At the PBEsol on rescaled r²SCAN geometries level, a freestanding 1.14-nm-thick (111)-oriented thin film of cubic tantalum nitride TaN in #225 (9-atomic-layer slab, Ta termination on both surfaces, 300 K, current ∥ [1-21]) (remark: not checked against measurements) shows a ballistic conductance per unit width G/W of 14.1 G₀/nm, a ballistic electrical conductance divided by cross-section area of 0.959 ×10¹⁵ S/m², a ballistic conductance per unit area relative to bulk of 0.573 and a ratio of electrical conductivity to that of the bulk for a common constant relaxation time of 0.335.
According to RPBE//rev-vdW-DF2, the reaction SiN(CH3)2* → N(CH3)2* + Si* on Mo/Si-terminated tetragonal MoSi2(110) has an activation barrier relative to the adsorbed reactant of 0.61 eV.
According to r²SCAN+rVV10, a vacant O site near the interface of the HfO₂/SiO₂ stack on the (110) face of Si (0.5 Å into the amorphous SiO2 from interface 1, the upper (110) face of Si against SiO2, total charge 0, reaction: Si-Si + H2O → Si-OH + H-Si) (remark: one path at one site in one model; not checked against measurements) has a total-energy change from initial to final state of -0.65 eV.
At the rev-vdW-DF2 level, the band of the bend of OH bonded to two Al (the highest in wavenumber of 3 such; 5 modes per cell) at the reacting site before the step Ru(dmbd)(CO)3 → Ru(dmbd)(CO)2* + CO (dmbd = 2,3-dimethylbutadiene) on hydroxylated α-Al₂O₃(0001) with a bridging OH density of 15.3 nm⁻² (1.4 nm² surface cell) (remark: not checked against measurements) shows an IR intensity per cell with the field normal to the surface of 31 km/mol.
At the HSE level, C_O-Mg_Zr in monoclinic ZrO₂ in #14 (charge +1, spin 1/2, on the O site with 3 Zr at a mean 2.09 Å, about C1 symmetry, nucleus: O with 4 Zr at 2.14 to 2.33 Å, 2.62 Å from the atom with the most spin) (remark: this charge is never the stable one) shows a ¹⁷O principal hyperfine coupling constant (smallest in magnitude) of -7.02 MHz, a ¹⁷O A-tensor eigenvalue of intermediate magnitude of -7.17 MHz, a ¹⁷O A-tensor eigenvalue of largest magnitude of -13.0 MHz and a core-polarization contribution to the ¹⁷O isotropic hyperfine coupling constant of 1.11 MHz.
According to RPBE on rescaled r²SCAN geometries, a free-standing 1.21 nm diameter [110] nanowire of Ru2Al3 in I4/mmm (37 atoms per repeat, as Al22Ru15, 300 K, current along the wire) (remark: not checked against measurements; functionals differ widely on its moments) has a ballistic-limit conductance (chemical potential shift Δμ = -0.2 eV) of 5.34 G₀, a ballistic-limit conductance (chemical potential shift Δμ = -0.1 eV) of 5.46 G₀, a ballistic-limit conductance (chemical potential shift Δμ = +0.1 eV) of 6.21 G₀ and a ballistic-limit conductance (chemical potential shift Δμ = +0.2 eV) of 6.24 G₀.
According to HSE06 ΔSCF on r²SCAN+rVV10 geometries, an O atom (bonded to H and C; donating an H bond to O) of intact adsorbed EtCOOH on bare anatase TiO2(101) (coverage 0.86 per nm²) has an O 1s binding energy (referenced to the vacuum level of the adsorbate-free surface, calibrated to one measured line) of 539.01 eV and an O 1s chemical shift referenced to the substrate's own O 1s line of 3.37 eV.
At the PBEsol on r²SCAN geometries level, Si on W's site in amorphous WSi2 (mean over sites) (remark: not checked against measurements; a learned potential made the glass; some hops differ from the host atom's; only 2 sites gave a value; sites were chosen for an easy hop of the host's atom) shows an attractive interaction energy with a neighbouring W vacancy (negative if repulsive) of 0.16 eV and a Q − Q_self for the vacancy hop, with W as the self-diffusing atom (barrier difference less binding) of -1.09 eV.
According to r²SCAN, Re on Al's site in wurtzite AlN in P63mc (net spin 1 μB at charge +1 and 0 μB at charge 0) (remark: such energies were too low in their lab check) has an Eem for electron capture at q = +1 (vertical, if radiative) of 1.49 eV, a vertical photoionisation energy for electron release from charge state 0 of 2.89 eV, a vertical emission energy for radiative hole capture at charge state 0 of 2.01 eV and an E_abs for hole photoemission to the valence band from q = +1 (vertical) of 3.41 eV.
According to harmonic transition-state theory on RPBE//rev-vdW-DF2, the reaction CF3C(O)2CC(CF3)O* → CF3C(O)CC(CF3)O* + O* on Ir(100) has a lg(k_fwd/s⁻¹) at 200 °C of 11.5, a lg(k_fwd/s⁻¹) at 300 °C of 11.9, a lg(k_fwd/s⁻¹) at 400 °C of 12.2 and a 300 °C reverse rate constant per site at unit coverages, log10(k/s⁻¹) of 5.4.
At the HSE06 on r²SCAN geometries level, a Ga atom (bonded to 4 O; 3.32 Å from the defect) at an O vacancy holding two H (charge 0; as two H on metals; the missing O was bonded to 3 In and 1 Ga; nearest metals In at 1.9 Å, In at 2.1 Å, Ga at 2.4 Å, In at 2.5 Å and In at 3.9 Å) in amorphous In-Ga oxide (In:Ga = 1:1) (remark: such values missed their lab check; a learned potential made the glass) shows a quadrupole interaction constant C_Q of the ⁷¹Ga nucleus of -27.3 MHz.
According to PBEsol on HSE06 geometries, Ca_Ga-Mg_Ga in gallium nitride GaN (charge -1, spin 1/2, about Cs symmetry, nucleus: Ca with 4 N at 2.21 to 2.26 Å, part of the defect, 2.23 Å from the atom with the most spin) has a ⁴³Ca nuclear quadrupole coupling constant of -1.99 MHz and a spin density integrated over the atom's Voronoi cell of 0.040 electrons.
According to ωB97M-V/C-PCM//B3LYP-D4, the aqueous cleavage of the Si-Si bond of SiHF2-SiH3 (a cluster model of silicon) by OH⁻ with N(CH3)4⁺ (3 further explicit waters, etchant at 1 mol/L, its parts already together, associative path) (remark: this method missed its lab check; no saddle was found, so a constrained structure stands in for it) has a relative Gibbs energy of TS1 (Si-O formation, 25 °C, separated reactants taken as zero) of 27.2 kJ mol⁻¹.
At the HSE level, a Ge_Ga substituent at a Ga dangling-bond site with three N back-bonds near the SiO₂/polar-Al₀.₂₅Ga₀.₇₅N interfaces (in Al₀.₂₅Ga₀.₇₅N, 0.5 Å from the metal-polar Al₀.₂₅Ga₀.₇₅N(0001)/SiO₂ interface (no. 1)) (remark: one site in one model) shows a net spin moment of the cell at charge +1 of 1 μB, a closest-neighbor bond length of the Ge atom, to N, charge state +1 of 1.919 angstrom, an IAO charge on the germanium atom (q = +1) of 1.02 e and a max. Hirshfeld spin per atom (Ge, q = +1) of 0.49 μB.
At the LAK on r²SCAN geometries level, an O atom (bonded to 3 Ga; 3.18 Å from the defect) at an O vacancy (charge +2; the missing O was bonded to 1 Ga and 2 Zn; nearest metals Zn at 1.8 Å, Ga at 2.4 Å, Zn at 2.5 Å, Zn at 2.7 Å and Ga at 2.8 Å) in amorphous In-Ga-Zn oxide (In:Ga:Zn = 1:3:6) (remark: such values missed their lab check; a learned potential made the glass; includes a lasting rearrangement of the glass) shows a ¹⁷O quadrupolar coupling constant C_Q of 5.04 MHz.
According to r²SCAN, an In atom (bonded to 6 O; 3.91 Å from the defect) at an O vacancy holding one H (charge +1; as H on metal; the missing O was bonded to 4 In; nearest metals In at 2.1 Å, In at 2.2 Å, In at 2.6 Å, In at 2.6 Å and In at 3.7 Å) in amorphous In-Ga-Zn-O (In:Ga:Zn = 3:1:1) (remark: such values missed their lab check, which had only other elements; a learned potential made the glass; the sign means little, as η is near 1) has a ¹¹⁵In NMR quadrupolar coupling parameter C_Q of 224 MHz and an electric field gradient asymmetry parameter of 0.93.
At the r²SCAN level, an O atom (bonded to 1 In and 2 Ga; 2.80 Å from the defect) at an O vacancy holding one H (charge -1; as H on metal; the missing O was bonded to 1 In and 2 Ga; nearest metals Ga at 1.9 Å, Ga at 2.0 Å, In at 2.3 Å, In at 3.0 Å and Zn at 3.5 Å) in amorphous In-Ga-Zn-O (In:Ga:Zn = 2:1:1) (remark: such values missed their lab check; a learned potential made the glass; it may ionize in a larger cell; metals trap two of the electrons, and in HSE06 such forms are almost never as stable as charge +1) shows a ¹⁷O quadrupolar coupling constant C_Q of -3.86 MHz and an electric field gradient asymmetry parameter of 0.40.
According to rev-vdW-DF2, nitrogen interstitial in the subsurface region of NiAl(100) (Al-terminated) (3 N* per cell, areal density 4.5 nm⁻², weakest-binding one moved to its minimum-energy site 2.15–4.3 Å under the surface, other N* staying adsorbed) has a largest N-induced displacement of a host atom (all N atoms in the cell combined) of 0.45 angstrom and a total host strain energy E_strain from all N atoms in the cell of 1.33 eV.
At the HSE level, Fe migration by the vacancy mechanism in zinc-blende GaAs in F-43m (path: the lowest for long-range travel, on Ga's site, paired with a vacancy of Ga, charge -3) shows a migration energy of 2.00 eV.
According to HSE06 on r²SCAN geometries, an O atom (bonded to 1 In, 1 Ga and 1 Zn at 1.82 to 2.26 Å) in amorphous In-Ga-Zn-O (In:Ga:Zn = 1:1:2) (sample 7, generated by quenching, no defect introduced) (remark: such values missed their lab check; a learned potential made the glass) has a ¹⁷O quadrupolar coupling constant C_Q of 5.71 MHz.
At the GGA-PBEsol level, cubic intermetallic Mo₃Al in #223 (Cr₃Si-type) shows a unit-cell edge length a of 4.921 angstrom. In experiments on it, a = 4.95 Å (A15).
According to harmonic transition-state theory on RPBE//rev-vdW-DF2, the elementary step Ti(HI)(NH)I₃* → Ti(NH)I₃* + HI* on TiN(100) with mixed N/Ti termination (remark: a lower minimum than the products' lies just after the saddle) has a 300 °C reverse rate constant per site at unit coverages, log10(k/s⁻¹) of 12.6.
According to r²SCAN+rVV10, selenium-doped 2H-MoTe₂ (P63/mmc) at a doping level of 2.6×10²⁰ atoms/cm³ (1% Te-site substitution) (bulk, neutral dopants in a periodic supercell, pristine r2SCAN+rVV10 lattice constants, 3m site symmetry) (remark: not checked against measurements) has an average distance from Se to its nearest neighbors of 2.546 angstrom, a Se displacement from the substitutional site of 0.22 angstrom and an avg. NN bond length of the replaced host atom (undoped) of 2.722 angstrom.
According to r²SCAN+rVV10, Ti-substituted Pbca HfO₂ (antipolar orthorhombic), Ti/(all cations) = 6.25% (εxx = εyy = 0% referred to the polar phase's (001) plane, this phase's own lowest-energy orientation, one SQS realization, Hf₃₀Ti₂O₆₄) (remark: not checked against measurements) has an energy relative to the polar orthorhombic Pca2_1 film of -15.4 meV per formula unit.
According to RPBE ΔSCF on r²SCAN+rVV10 geometries, a surface Mo atom (bonded to 10 Mo, and to O of the adsorbate; level with the adsorbate-free surface's top heavy atom; one of 2 alike) beside reacted SO2 (split into 2 × O (on Mo) and S (on Mo)) on bare Mo(110) (coverage 0.89 per nm²) (remark: other products may be lower) has a binding energy of the Mo 3d5/2 photoemission line (zero at the Fermi level, calibrated using one measured line) of 227.85 eV and a Mo 3d5/2 chemical shift referenced to the substrate's own Mo 3d5/2 line of -0.05 eV.
At the DD-PBE0 on HSE06 geometries level, Sc_Si-Fᵢ in 4H-SiC (4H polytype, charge -1, spin 1/2, on the quasi-cubic site of Si, about C1 symmetry, nucleus: Si with 4 C at 1.87 to 1.91 Å, 1.89 Å from the atom with the most spin) (remark: this charge is never the stable one; the isotropic part lacks core polarization) shows an isotropic hyperfine constant a(²⁹Si) of 24.1 MHz and an anisotropic ²⁹Si hyperfine constant b (A∥ = a + 2b) of 0.62 MHz.
At the BEEF-vdW on rescaled rev-vdW-DF2 geometries level, Ta substituting for one Ru atom at a depth of 4.4 Å in Ru(10-11) (remark: the same calculation in rev-vdW-DF2 missed its lab check on pure metals) shows a Ta-for-Ru substitution energy vs. solid tantalum and ruthenium of -0.79 eV.
At the ωB97M-V//ωB97X-D3(BJ) level, the gas-phase reaction Hf(CH3O)(MeCp)2(CH3) + SiH3OSiOSiH3 → Hf(Si(CH3)(OSiH3)2)(CH3O)(MeCp)2 (second reactant: a molecular model of a twofold Si, which is a silylene; surface modeled: silica) shows a quantum tunnelling correction factor at 100 °C from the Eckart model for the highest transition state of 1, a quantum tunnelling correction factor at 200 °C from the Eckart model for the highest transition state of 1, a quantum tunnelling correction factor at 300 °C from the Eckart model for the highest transition state of 1 and a quantum tunnelling correction factor at 400 °C from the Eckart model for the highest transition state of 1.
According to HSE, interstitial O near the interface of amorphous SiO2 on amorphous InGaZnO4 (model 2) (4.0 Å into the amorphous InGaZnO4 from interface 2, bonded to 2 In + 1 Zn at charge +1, bonded to 2 In + 1 Zn at charge -2) (remark: one site in one model; a metastable level; the glass itself may hold the carrier; the defect moves or rebonds away from this site; not converged with the cell's size; its depth differs with its charge; this method missed its lab check; includes rebonding) has an offset ΔQ of the potential energy minima in the configuration coordinate diagram, 0/-1 of 21.8 amu^½ Å.
At the ωB97X-D3(BJ) level, the transition state of the gas-phase protolysis BF(CH3)2 + HF → BF2CH3 + CH4 (singlet path) shows a d(H–C) of the forming bond of 1.40 angstrom and a BO_Mayer(H–C) of the forming bond of 0.37.
At the PW6B95-D3(BJ)//ωB97X-D3(BJ) level, the gas-phase ligand exchange PtH(MeCp)(CH3)2 + SiH4 → PtH2(MeCp)(CH3) + SiH3CH3 (remark: not checked against measurements) shows a molar reaction enthalpy ΔrH at T = 298 K of -60.0 kJ mol⁻¹.
At the r²SCAN + Landauer transport level, the (10-15)[1-210] symmetric tilt grain boundary in hcp Ti (remark: this method missed its lab check) shows a specific resistance of 2.29 fΩ m², a ⟨R⟩, average electron reflection probability of 60.9 % and a G/A (Landauer) of 0.2658 ×10¹⁵ S/m².